Within transition-state theory on HSE06-D3(BJ)//r2SCAN+rVV10, the ligand transfer O* + CF4 → O-CF3* + F*, which hands F to a top In atom (originally bonded to 5 O) on clean In2O3(111) slab with the bixbyite structure (1.78 nm² surface cell) (remark: not checked against measurements; the ligand ends on another atom) is found to have a log10(rate/s⁻¹) per free site, from the gas at 1 Torr and 150 °C of -28.4, a log10(rate/s⁻¹) per free site, from the gas at 1 Torr and 250 °C of -22.5, a log10(rate/s⁻¹) per free site, from the gas at 1 Torr and 350 °C of -18.5, a log10 of the first-order rate constant in s⁻¹ for reaction of the adsorbed reactant at 150 °C of -21.0, a log10 of the first-order rate constant in s⁻¹ for reaction of the adsorbed reactant at 250 °C of -14.7 and a log10 of the first-order rate constant in s⁻¹ for reaction of the adsorbed reactant at 350 °C of -10.5.

The etch step CH3Cl(g) → CH3 (on 1 Ti) + Cl (on 1 Ti) (CH3Cl breaking its C-Cl bond) on pristine TiN(100) surface (1.16 nm² surface cell) was studied in transition-state theory on r2SCAN+rVV10 (remark: not checked against measurements; its electronic state is in doubt), where its log10(rate/s⁻¹) per free site, from the gas at 1 Torr and 250 °C equals 4.5, its log10(rate/s⁻¹) per free site, from the gas at 1 Torr and 600 °C equals 4.1, its log10 of the first-order rate constant in s⁻¹ for reaction of the adsorbed reactant at 25 °C equals 7.5, its log10 of the first-order rate constant in s⁻¹ for reaction of the adsorbed reactant at 250 °C equals 10.0 and its log10 of the first-order rate constant in s⁻¹ for reaction of the adsorbed reactant at 600 °C equals 11.4.

Within transition-state theory on HSE06-D3(BJ)//r2SCAN+rVV10, the reaction O-Y(C5H5)2* + H2O → O-Y(C5H5)(OH)* + CpH (co-reactant's ligand exchange; following O-H* + YCp3 → O-Y(C5H5)2* + CpH; the grafted Y is bonded to one O and one OH of the surface) on α-cristobalite SiO2(101) slab with 4.9 single Si–OH groups per square nanometer of surface (1.63 nm² supercell) (remark: r2SCAN+rVV10 missed its lab check on barriers; the products lie above the transition state) is found to have a log10(r/s⁻¹) per free site from the gas at 1 Torr and 300 °C of 2.0, a log10(r/s⁻¹) per free site from the gas at 1 Torr and 400 °C of 2.0, a log10 of the first-order rate constant in s⁻¹ for barrier crossing from the adsorbed state at 100 °C of -1.4, a log10 of the first-order rate constant in s⁻¹ for barrier crossing from the adsorbed state at 200 °C of 1.3, a log10 of the first-order rate constant in s⁻¹ for barrier crossing from the adsorbed state at 300 °C of 3.0 and a log10 of the first-order rate constant in s⁻¹ for barrier crossing from the adsorbed state at 400 °C of 4.2.

Within transition-state theory on r2SCAN+rVV10, the reaction AsH3(g) + CH3* → AsH2* + CH4(g) (exchange with a surface group; the molecule's H atom bonds to the surface group's C atom, and the rest of the molecule stays on the surface) at a surface Ga atom on otherwise clean mixed-dimer GaP(001)-(2×4) surface (P-H at a neighbouring site, 2.36 nm² periodic surface cell) (remark: not checked against measurements; the barrier may be largely the molecule's release from another site) is found to have a log10(rate/s⁻¹) per free site from the gas at 1 Torr, 400 °C of -6.8, a log10(rate/s⁻¹) per free site from the gas at 1 Torr, 550 °C of -5.1, a log10(rate/s⁻¹) per free site from the gas at 1 Torr, 700 °C of -4.0, a log₁₀ of the first-order rate constant for reaction from the adsorbed state, in s⁻¹, at 400 °C of -0.6, a log₁₀ of the first-order rate constant for reaction from the adsorbed state, in s⁻¹, at 550 °C of 1.6 and a log₁₀ of the first-order rate constant for reaction from the adsorbed state, in s⁻¹, at 700 °C of 3.2.

Within transition-state theory on HSE06-D3(BJ)//r2SCAN+rVV10, the reaction NH2* + MeOH → OMe* + NH3 (surface group's replacement) on amorphous Si2N2O with 1.7 NH2, 3.4 OH and 3.4 NH per nm² (1.18 nm² supercell) (remark: not checked against measurements; its edge-sharing tetrahedra may be unusually reactive; one patch of a glass that a learned potential made) is found to have a log10(r/s⁻¹) per free site from the gas at 1 Torr and 100 °C of -4.4, a log10(r/s⁻¹) per free site from the gas at 1 Torr and 200 °C of -3.2, a log10(r/s⁻¹) per free site from the gas at 1 Torr and 300 °C of -2.4 and a log10(r/s⁻¹) per free site from the gas at 1 Torr and 400 °C of -1.9.

Within transition-state theory on rev-vdW-DF2//r2SCAN+rVV10, the reaction OH* + EtOH → OEt* + H2O (surface group's replacement) on hydroxylated anatase TiO2(001), with 4.7 terminal OH per nm² (1.28 nm² cell) (remark: not checked against measurements; the products lie above the transition state) is found to have a log10(rate/s⁻¹) per free site from the gas at 1 Torr, 100 °C of 4.6, a log10(rate/s⁻¹) per free site from the gas at 1 Torr, 200 °C of 3.8, a log10(rate/s⁻¹) per free site from the gas at 1 Torr, 300 °C of 3.3, a log10(rate/s⁻¹) per free site from the gas at 1 Torr, 400 °C of 2.9, a log₁₀ of the first-order rate constant for reaction from the adsorbed state, in s⁻¹, at 100 °C of 6.8 and a log₁₀ of the first-order rate constant for reaction from the adsorbed state, in s⁻¹, at 200 °C of 8.0.

Within transition-state theory on HSE06-D3(BJ)//r2SCAN+rVV10 with a ωB97M-V cluster correction, the etch step (*Ge)GeCl3 + HF(g) → *GeH + GeCl3F(g) (HF breaking the last Ge-Ge back bond) on (111) surface of germanium with every outermost atom terminated by a single hydrogen atom (1.25 nm² surface cell) (remark: r2SCAN+rVV10 missed its lab check on barriers) is found to have a log10(r/s⁻¹) for barrier crossing per vacant site from the gas at 1 Torr and 25 °C of -35.1, a log10(r/s⁻¹) for barrier crossing per vacant site from the gas at 1 Torr and 250 °C of -18.9, a log10(r/s⁻¹) for barrier crossing per vacant site from the gas at 1 Torr and 600 °C of -10.2, a base-10 logarithm of the first-order rate constant in s⁻¹ for reaction of the adsorbed reactant at 25 °C of -29.1 and a base-10 logarithm of the first-order rate constant in s⁻¹ for reaction of the adsorbed reactant at 250 °C of -11.7.

Within transition-state theory on HSE06-D3(BJ)//r2SCAN+rVV10, the etch step *NH + HI(g) → I (on 1 Ga) + *NH-H (HI splitting its H-I bond) on F/H-terminated GaN(10-10) (one F per surface Ga, one H per surface N) (0.99 nm² surface cell) (remark: not checked against measurements) is found to have a log10(r/s⁻¹) for barrier crossing per vacant site from the gas at 1 Torr and 25 °C of -23.2, a log10(r/s⁻¹) for barrier crossing per vacant site from the gas at 1 Torr and 250 °C of -12.2, a log10(r/s⁻¹) for barrier crossing per vacant site from the gas at 1 Torr and 600 °C of -6.3, a base-10 logarithm of the first-order rate constant in s⁻¹ for reaction of the adsorbed reactant at 25 °C of -22.1, a base-10 logarithm of the first-order rate constant in s⁻¹ for reaction of the adsorbed reactant at 250 °C of -7.6 and a base-10 logarithm of the first-order rate constant in s⁻¹ for reaction of the adsorbed reactant at 600 °C of 0.1.

The reaction AsH3(g) → AsH2* + H* (dissociative adsorption; AsH2 goes to the Al atom and H to the As atom) at two bonded surface atoms (bare Al and bare As) on bare GaAs(110) (1.35 nm² surface cell) was studied in transition-state theory on r2SCAN+rVV10 (remark: this method missed its lab check on barriers; a higher saddle may lie on the way), where its log10(rate/s⁻¹) per free site from the gas at 1 Torr, 400 °C equals 0.5, its log10(rate/s⁻¹) per free site from the gas at 1 Torr, 550 °C equals 1.0, its log10(rate/s⁻¹) per free site from the gas at 1 Torr, 700 °C equals 1.3, its log₁₀ of the first-order rate constant for reaction from the adsorbed state, in s⁻¹, at 400 °C equals 5.2, its log₁₀ of the first-order rate constant for reaction from the adsorbed state, in s⁻¹, at 550 °C equals 6.6 and its log₁₀ of the first-order rate constant for reaction from the adsorbed state, in s⁻¹, at 700 °C equals 7.6.

The reaction Si2H6(g) → SiH3* + SiH3* (dissociative adsorption) at two atoms of one trimer (bare As and bare As) on bare GaAs(111)B-(2×2) (1.66 nm² surface cell) was studied in transition-state theory on rev-vdW-DF2//r2SCAN+rVV10 (remark: r2SCAN+rVV10 missed its lab check on barriers), where its log10(rate/s⁻¹) per free site from the gas at 1 Torr, 400 °C equals -8.8, its log10(rate/s⁻¹) per free site from the gas at 1 Torr, 550 °C equals -6.7, its log10(rate/s⁻¹) per free site from the gas at 1 Torr, 700 °C equals -5.2, its log₁₀ of the first-order rate constant for reaction from the adsorbed state, in s⁻¹, at 400 °C equals -0.7, its log₁₀ of the first-order rate constant for reaction from the adsorbed state, in s⁻¹, at 550 °C equals 1.7 and its log₁₀ of the first-order rate constant for reaction from the adsorbed state, in s⁻¹, at 700 °C equals 3.4.

Within transition-state theory on RPBE//r2SCAN+rVV10, the reaction NH2N(CH3)2(g) → NH2* + N(CH3)2* (dissociative adsorption; NH2 goes to the In rest atom and N(CH3)2 to the In adatom) at an adatom and the nearest rest atom (bare In and bare In) on 2×2 In adatom structure of clean InN(0001) (1.30 nm² surface cell) (remark: r2SCAN+rVV10 missed its lab check on barriers; its electronic state is in doubt) is found to have a log10(rate/s⁻¹) per free site from the gas at 1 Torr, 400 °C of -1.4, a log10(rate/s⁻¹) per free site from the gas at 1 Torr, 550 °C of -1.0 and a log10(rate/s⁻¹) per free site from the gas at 1 Torr, 700 °C of -0.6.

The etch step (*Si)(*SiF)2SiF + NH3(g) → (*Si)(*SiF)2Si(NH2) + HF(g) (NH3 replacing F) on (110) surface of silicon with every outermost atom terminated by a single fluorine atom (1.25 nm² surface cell) was studied in transition-state theory on r2SCAN+rVV10 (remark: this method missed its lab check on barriers; the products lie above the transition state), where its log10(r/s⁻¹) for barrier crossing per vacant site from the gas at 1 Torr and 250 °C equals -1.6, its log10(r/s⁻¹) for barrier crossing per vacant site from the gas at 1 Torr and 600 °C equals -0.1, its base-10 logarithm of the first-order rate constant in s⁻¹ for reaction of the adsorbed reactant at 25 °C equals -4.3, its base-10 logarithm of the first-order rate constant in s⁻¹ for reaction of the adsorbed reactant at 250 °C equals 2.9 and its base-10 logarithm of the first-order rate constant in s⁻¹ for reaction of the adsorbed reactant at 600 °C equals 6.7.

The reaction O-InMe2* + H2O → O-InMe(OH)* + CH4 (co-reactant's ligand exchange; following O-H* + InMe3 → O-InMe2* + CH4; the grafted In is bonded to one O and one OH of the surface) on monoclinic HfO2(-111) bearing 2.3 terminal OH and 2.3 bridging OH per nm² (hydroxylated) (1.31 nm² supercell) was studied in transition-state theory on r2SCAN+rVV10 (remark: this method missed its lab check on barriers; a higher saddle may lie on the way; a lower path may exist; the barrier may be largely the molecule's release from another site), where its log10(r/s⁻¹) per free site from the gas at 1 Torr and 400 °C equals 3.8, its log10 of the first-order rate constant in s⁻¹ for barrier crossing from the adsorbed state at 100 °C equals -2.2, its log10 of the first-order rate constant in s⁻¹ for barrier crossing from the adsorbed state at 200 °C equals 0.9, its log10 of the first-order rate constant in s⁻¹ for barrier crossing from the adsorbed state at 300 °C equals 2.9 and its log10 of the first-order rate constant in s⁻¹ for barrier crossing from the adsorbed state at 400 °C equals 4.3.

Within transition-state theory on RPBE//r2SCAN+rVV10, the etch step CCl4(g) → CCl3 (on 2 Mg) + Cl (on 2 Mg), where the CCl3 is held only through its Cl, with no bond from its C to the surface (CCl4 breaking its C-Cl bond) on clean MgO(100) (1.41 nm² surface cell) (remark: not checked against measurements; the saddle may be that of another motion) is found to have a log10(r/s⁻¹) for barrier crossing per vacant site from the gas at 1 Torr and 25 °C of -27.1, a log10(r/s⁻¹) for barrier crossing per vacant site from the gas at 1 Torr and 250 °C of -13.7 and a log10(r/s⁻¹) for barrier crossing per vacant site from the gas at 1 Torr and 600 °C of -6.4.

Within transition-state theory on HSE06-D3(BJ)//r2SCAN+rVV10, the reaction H(g) + NH2* → NH* + H2(g) (abstraction by a radical) at a surface C atom at a step's edge on H-covered 4H-SiC(0001) with bilayer steps, apart from the reacting sites (C-H at a neighbouring site, 2.62 nm² periodic surface cell) (remark: r2SCAN+rVV10 missed its lab check on barriers) is found to have a log10(rate/s⁻¹) per free site from the gas at 1 Torr, 1100 °C of 4.9, a log10(rate/s⁻¹) per free site from the gas at 1 Torr, 1350 °C of 5.0 and a log10(rate/s⁻¹) per free site from the gas at 1 Torr, 1600 °C of 5.0.

Within transition-state theory on rev-vdW-DF2//r2SCAN+rVV10, the etch step CH2F2(g) → CH2F (on 1 Al and 1 O) + F (on 1 Al) (CH2F2 breaking its C-F bond) on amorphous-phase Al2O3 with a clean, unfunctionalized surface (1.11 nm² surface cell) (remark: not checked against measurements; one patch of a glass that a learned potential made) is found to have a log10(r/s⁻¹) for barrier crossing per vacant site from the gas at 1 Torr and 25 °C of -2.8, a log10(r/s⁻¹) for barrier crossing per vacant site from the gas at 1 Torr and 250 °C of -0.9, a log10(r/s⁻¹) for barrier crossing per vacant site from the gas at 1 Torr and 600 °C of 0.4, a base-10 logarithm of the first-order rate constant in s⁻¹ for reaction of the adsorbed reactant at 25 °C of -2.1, a base-10 logarithm of the first-order rate constant in s⁻¹ for reaction of the adsorbed reactant at 250 °C of 4.2 and a base-10 logarithm of the first-order rate constant in s⁻¹ for reaction of the adsorbed reactant at 600 °C of 7.6.

Within transition-state theory on r2SCAN+rVV10, the reaction O-TaCl4* + H2O → O-TaCl3(OH)* + HCl (co-reactant's ligand exchange; following O-H* + TaCl5 → O-TaCl4* + HCl; the grafted Ta is bonded to one O of the surface; one surface proton has also moved) on amorphous Ta2O5 with 4.7 OH per nm² (1.27 nm² cell) (remark: this method missed its lab check on barriers; one patch of a glass that a learned potential made; the barrier may be largely the molecule's release from another site; the products lie above the transition state; the reference surface relaxed to a lower form) is found to have a log10(r/s⁻¹) per free site from the gas at 1 Torr and 200 °C of 1.9, a log10(r/s⁻¹) per free site from the gas at 1 Torr and 300 °C of 1.9, a log10(r/s⁻¹) per free site from the gas at 1 Torr and 400 °C of 1.9, a log10 of the first-order rate constant in s⁻¹ for barrier crossing from the adsorbed state at 100 °C of 0.0, a log10 of the first-order rate constant in s⁻¹ for barrier crossing from the adsorbed state at 200 °C of 2.5 and a log10 of the first-order rate constant in s⁻¹ for barrier crossing from the adsorbed state at 300 °C of 4.2.

Within transition-state theory on RPBE//r2SCAN+rVV10, the etch step ClF3(g) → ClF2 (near the surface, with no covalent bond to it) + F (on 1 Se), where the ClF2 is held as an anion (ClF3 breaking its Cl-F bond) on monolayer MoSe2 (1.51 nm² surface cell) (remark: not checked against measurements) is found to have a log10(r/s⁻¹) for barrier crossing per vacant site from the gas at 1 Torr and 25 °C of 0.9, a log10(r/s⁻¹) for barrier crossing per vacant site from the gas at 1 Torr and 250 °C of 1.5 and a log10(r/s⁻¹) for barrier crossing per vacant site from the gas at 1 Torr and 600 °C of 2.0.

Within transition-state theory on RPBE//r2SCAN+rVV10, the reaction C3H8(g) → CH(CH3)2* + H* (dissociative adsorption; CH(CH3)2 goes to the Al adatom and H to the N rest atom) at an adatom and the nearest rest atom (bare Al and bare N) on clean AlN(000-1)-2×2 with Al adatoms (1.00 nm² cell) (remark: r2SCAN+rVV10 missed its lab check on barriers) is found to have a log10(rate/s⁻¹) per free site from the gas at 1 Torr, 1100 °C of -2.6, a log10(rate/s⁻¹) per free site from the gas at 1 Torr, 1350 °C of -1.8 and a log10(rate/s⁻¹) per free site from the gas at 1 Torr, 1600 °C of -1.2.

Within transition-state theory on r2SCAN+rVV10, the ligand transfer F* + SiCl3(CH3) → Cl* + SiFCl2(CH3), which hands Cl to a top Mg atom (originally bonded to 5 F) on MgF2(110) slab (1.58 nm² surface cell) (remark: this method missed its lab check on barriers) is found to have a log10(rate/s⁻¹) per free site, from the gas at 1 Torr and 150 °C of 0.7, a log10(rate/s⁻¹) per free site, from the gas at 1 Torr and 250 °C of 0.7, a log10(rate/s⁻¹) per free site, from the gas at 1 Torr and 350 °C of 0.7, a log10 of the first-order rate constant in s⁻¹ for reaction of the adsorbed reactant at 150 °C of 1.9, a log10 of the first-order rate constant in s⁻¹ for reaction of the adsorbed reactant at 250 °C of 3.8 and a log10 of the first-order rate constant in s⁻¹ for reaction of the adsorbed reactant at 350 °C of 5.1.

Within transition-state theory on r2SCAN+rVV10, the etch step NF3(g) → F (on 1 Ga) + NF2 (on 1 Sb) (NF3 breaking its N-F bond) on clean GaSb(110) (1.58 nm² surface cell) (remark: not checked against measurements) is found to have a log10(r/s⁻¹) for barrier crossing per vacant site from the gas at 1 Torr and 25 °C of 3.9, a log10(r/s⁻¹) for barrier crossing per vacant site from the gas at 1 Torr and 250 °C of 3.4, a log10(r/s⁻¹) for barrier crossing per vacant site from the gas at 1 Torr and 600 °C of 3.3, a base-10 logarithm of the first-order rate constant in s⁻¹ for reaction of the adsorbed reactant at 25 °C of 11.4 and a base-10 logarithm of the first-order rate constant in s⁻¹ for reaction of the adsorbed reactant at 250 °C of 11.7.

Within transition-state theory on HSE06-D3(BJ)//r2SCAN+rVV10, the ligand transfer F* + HBr → Br* + HF, which hands Br to a top Zr atom (originally bonded to 6 F) on β-ZrF4(100) surface (1.54 nm² surface cell) (remark: r2SCAN+rVV10 missed its lab check on barriers; a barrierless path may exist; the products lie above the transition state) is found to have a log10(rate/s⁻¹) per free site, from the gas at 1 Torr and 150 °C of 1.4, a log10(rate/s⁻¹) per free site, from the gas at 1 Torr and 250 °C of 1.5, a log10(rate/s⁻¹) per free site, from the gas at 1 Torr and 350 °C of 1.6, a log10 of the first-order rate constant in s⁻¹ for reaction of the adsorbed reactant at 150 °C of 5.9, a log10 of the first-order rate constant in s⁻¹ for reaction of the adsorbed reactant at 250 °C of 7.2 and a log10 of the first-order rate constant in s⁻¹ for reaction of the adsorbed reactant at 350 °C of 8.1.

The reaction GeH4(g) → GeH3* + H* (dissociative adsorption; GeH3 goes to the In atom and H to the P atom) at two bonded surface atoms (bare In and bare P) on clean InP(110) (1.47 nm² cell) was studied in transition-state theory on rev-vdW-DF2//r2SCAN+rVV10 (remark: r2SCAN+rVV10 missed its lab check on barriers), where its log10(rate/s⁻¹) per free site from the gas at 1 Torr, 400 °C equals -3.1, its log10(rate/s⁻¹) per free site from the gas at 1 Torr, 550 °C equals -1.8, its log10(rate/s⁻¹) per free site from the gas at 1 Torr, 700 °C equals -0.8, its log₁₀ of the first-order rate constant for reaction from the adsorbed state, in s⁻¹, at 400 °C equals 4.1, its log₁₀ of the first-order rate constant for reaction from the adsorbed state, in s⁻¹, at 550 °C equals 5.7 and its log₁₀ of the first-order rate constant for reaction from the adsorbed state, in s⁻¹, at 700 °C equals 6.8.

The etch step (*N)2(*NH)Si(OCH3) + HCl(g) → (*N)2(*NH)SiCl + CH3OH(g) (HCl replacing OCH3) on β-Si3N4(0001) with a mixed termination of 6.0 NH2 nm⁻² and 6.0 NH nm⁻² (1.50 nm² surface cell) was studied in transition-state theory on HSE06-D3(BJ)//r2SCAN+rVV10 with a ωB97M-V cluster correction (remark: r2SCAN+rVV10 missed its lab check on barriers; a higher saddle may lie on the way; the saddle may be that of another motion), where its log10(r/s⁻¹) for barrier crossing per vacant site from the gas at 1 Torr and 250 °C equals -11.1 and its log10(r/s⁻¹) for barrier crossing per vacant site from the gas at 1 Torr and 600 °C equals -5.2.

Within transition-state theory on rev-vdW-DF2//r2SCAN+rVV10, the reaction O-MoF5* + H2O → O-MoF4(OH)* + HF (co-reactant's ligand exchange; following O-H* + MoF6 → O-MoF5* + HF; the grafted Mo is bonded to one O and one OH of the surface) on amorphous InGaZnO4 with 6.9 OH groups per square nanometer (1.16 nm² surface cell) (remark: r2SCAN+rVV10 missed its lab check on barriers; a higher saddle may lie on the way; one patch of a glass that a learned potential made; the products lie above the transition state; the saddle may be that of another motion) is found to have a log10(rate/s⁻¹) per free site from the gas at 1 Torr, 400 °C of 4.8, a log₁₀ of the first-order rate constant for reaction from the adsorbed state, in s⁻¹, at 100 °C of 6.9, a log₁₀ of the first-order rate constant for reaction from the adsorbed state, in s⁻¹, at 200 °C of 8.3, a log₁₀ of the first-order rate constant for reaction from the adsorbed state, in s⁻¹, at 300 °C of 9.3 and a log₁₀ of the first-order rate constant for reaction from the adsorbed state, in s⁻¹, at 400 °C of 9.9.

The reaction Si2H6(g) + Cl* → SiH3* + SiH3Cl(g) (exchange with a surface group; the two bonds swap partners) at a surface Sn atom next to Ge on Cl-terminated Ge(001)-(2×1) (2.56 nm² surface cell) was studied in transition-state theory on HSE06-D3(BJ)//r2SCAN+rVV10 (remark: not checked against measurements), where its log10(rate/s⁻¹) per free site from the gas at 1 Torr, 300 °C equals -12.7, its log10(rate/s⁻¹) per free site from the gas at 1 Torr, 400 °C equals -10.6, its log10(rate/s⁻¹) per free site from the gas at 1 Torr, 500 °C equals -9.0, its log₁₀ of the first-order rate constant for reaction from the adsorbed state, in s⁻¹, at 300 °C equals -4.5, its log₁₀ of the first-order rate constant for reaction from the adsorbed state, in s⁻¹, at 400 °C equals -2.0 and its log₁₀ of the first-order rate constant for reaction from the adsorbed state, in s⁻¹, at 500 °C equals -0.1.

The etch step CF4(g) → CF3 (on 3 Mo) + F (on 1 Mo) (CF4 breaking its C-F bond) on pristine β-Mo2N(001) (1.44 nm² surface cell) was studied in transition-state theory on rev-vdW-DF2//r2SCAN+rVV10 (remark: not checked against measurements; its electronic state is in doubt; r2SCAN+rVV10's magnetism here may be an artefact; the surface is metastable, as it has a lower form), where its log10(rate/s⁻¹) per free site, from the gas at 1 Torr and 25 °C equals -8.8, its log10(rate/s⁻¹) per free site, from the gas at 1 Torr and 250 °C equals -3.6, its log10(rate/s⁻¹) per free site, from the gas at 1 Torr and 600 °C equals -0.5 and its log10 of the first-order rate constant in s⁻¹ for reaction of the adsorbed reactant at 25 °C equals -0.5.

Within transition-state theory on RPBE//r2SCAN+rVV10, the etch step (*Ge)2GeCl2 + HCl(g) → (*Ge)GeCl3 + *GeH (HCl breaking the Ge-Ge back bond; once the site has reacted with 1 HCl) on Cl-terminated Si0.5Ge0.5(100)-(2×1) with one Cl per dimer atom (initial coordination shell of Ge: two Cl at 2.17 and 2.18 Å, two Ge at 2.45 and 2.46 Å, rupture of the 2.46 Å bond, supercell area 1.22 nm²) (remark: r2SCAN+rVV10 missed its lab check on barriers; includes the strain of a crowded layer; one random arrangement of the alloy) is found to have a log10(r/s⁻¹) for barrier crossing per vacant site from the gas at 1 Torr and 25 °C of -29.4, a log10(r/s⁻¹) for barrier crossing per vacant site from the gas at 1 Torr and 250 °C of -15.6 and a log10(r/s⁻¹) for barrier crossing per vacant site from the gas at 1 Torr and 600 °C of -8.1.